Computed values

Crystal  Space group  Method  Remark  ΔH_f [eV/atom]
SrCd2Si2 (strontium cadmium silicide)  I4/mmm, tetragonal  MS-B86bl  doubtful: it includes the strain energy of another functional's geometry  -0.2